DFT results

Compound; Space group; System; Functional; Result; expt.
wurtzite MnO; P63mc; transition: Néel; r2SCAN linear response; Weiss constant θ from linear-response Jij -1144 K; MnO (fcc, Fm-3m): Curie-Weiss temperature = -610 K
Au4GdZn2; I4/mmm, no. 139; -; r2SCAN; volume per atom 18.2 A^3/atom; -
Mn2WF7; C2/m; -; r2SCAN+U; formation energy -2.71 eV atom⁻¹; -
AlBFeO4; Pnma, no. 62; element: Fe; r2SCAN+U+V; "mean Hubbard parameter U from r2SCAN linear-response calculations 6.30 eV; mean extended Hubbard parameter V for metal–ligand pairs (r2SCAN, linear response) 0.70 eV"; -
CoF3Na; Pnma, no. 62; -; PBE; "theoretical density 3.78 g/cm^3; formation energy ΔEcp relative to the most competing phases -13 meV atom⁻¹; cohesive energy per atom 4.06 eV atom⁻¹"; -
Al8Fe4Y; I4/mmm, no. 139; -; r2SCAN; net magnetization 0.54 Bohr magnetons per atom; -
Fe2PbTe4; C2/m, no. 12; -; r2SCAN+rVV10; "theoretical density 6.38 g/cm^3; cohesive energy per atom 3.36 eV atom⁻¹"; -
LiTiB4; P6/mmm; -; r2SCAN; formation energy -0.57 eV atom⁻¹; -
Ba2ZnWO6; Fm-3m; -; r2SCAN; theoretical minimum direct energy gap 3.54 eV; -
AsBa2BiO6; Amm2, no. 38; -; HSE06; "theoretical minimum direct energy gap 2.34 eV; theoretical density 6.16 g/cm^3; formation energy ΔEcp relative to the most competing phases 158 meV atom⁻¹"; -
Re3Tc; P63/mmc, no. 194; (0001) surface; r2SCAN; surface energy per unit area 2.64 J/m^2; -
AlMn2O6Rb; Cm, no. 8; -; r2SCAN+rVV10; K0 76 GPa; -
CsFeGeO4; C2, no. 5; -; r2SCAN; formation energy -1.86 eV atom⁻¹; -
F6Li2Rh; P42/mnm, no. 136; -; PBE; "theoretical density 3.75 g/cm^3; formation energy ΔEcp relative to the most competing phases -61 meV atom⁻¹; cohesive energy per atom 3.97 eV atom⁻¹; Fermi-level density of states 0.74 per eV per atom"; -
FeNa4O4; P-1, no. 2; -; PBE; "theoretical density 2.85 g/cm^3; formation energy ΔEcp relative to the most competing phases -56 meV atom⁻¹; cohesive energy per atom 3.87 eV atom⁻¹"; -
Nb2O6Sr; Pmm2, no. 25; -; r2SCAN; formation energy -3.06 eV atom⁻¹; -
FeMn2Pd3Sb3; Imm2, no. 44; -; r2SCAN; "site magnetic moment (max.) 4.26 μ_B; μ0M 0.85 T; absolute value of the spin polarization at EF 73 %; ferromagnetic stabilization energy relative to the lowest competing magnetic order 65 meV per magnetic atom"; -
BrI3Ta; C2, no. 5; -; r2SCAN+rVV10; formation energy -0.66 eV atom⁻¹; -
LiO4Tc; P2/c, no. 13; -; r2SCAN; high-frequency dielectric constant ε∞ (r2SCAN) 4.53; -
Bi2ClLaO4; P4/mmm, no. 123; -; r2SCAN; "shear modulus G 31 GPa; Young's modulus E 81 GPa"; -
Na2O5Si2; Ccc2, no. 37; -; r2SCAN; "theoretical density 2.46 g/cm^3; formation energy ΔEcp relative to the most competing phases 17 meV atom⁻¹; cohesive energy per atom 5.57 eV atom⁻¹"; Na2O5Si2 (monoclinic, P21/c): density = 2.6 g/cm³
wurtz-stannite Ag2CdGeS4; -; -; r2SCAN; theoretical VBM–CBM gap 1.08 eV; Ag2CdGeS4 (orthorhombic): band gap = 2.32 eV
ClS2SeW2; Pmm2, no. 25; -; r2SCAN+rVV10; volume per atom 18.3 A^3/atom; -
CdPt2Sc; Fm-3m, no. 225; -; r2SCAN; net magnetization 0.00 Bohr magnetons per atom; -